formula	space group	system	method	remark	result
wolfram	Pm-3n	bromine in an interstitial position, P_HBr = P_H2 = 1 bar, solid solution only, compounds not considered	r2SCAN+rVV10 on rescaled r2SCAN geometries	not checked against measurements	log₁₀ solubility of Br (Br/host atomic ratio) at 100 °C -136.0; log₁₀ solubility of Br (Br/host atomic ratio) at 400 °C -78.0; log₁₀ solubility of Br (Br/host atomic ratio) at 800 °C -51.0
In-Ga-Zn oxide (amorphous, 2:1:3 metal atomic ratio)	-	O atom (bonded to 1 Ga and 2 Zn; 2.93 Å from the defect) at an O vacancy with one H 2.2 Å away (charge -1; as H on metal; the missing O was bonded to 1 Ga and 2 Zn; the metals nearest to the vacant site are In at 1.6 Å, In at 1.8 Å, Ga at 2.5 Å, Zn at 2.6 Å and Zn at 3.2 Å)	HSE06 on r2SCAN geometries	such values missed their lab check; a learned potential made the glass; the structure isn't a minimum in HSE06; metals trap two of the electrons, and in HSE06 such forms are almost never as stable as charge +1; includes a lasting rearrangement of the glass	¹⁷O quadrupolar coupling constant C_Q 4.17 MHz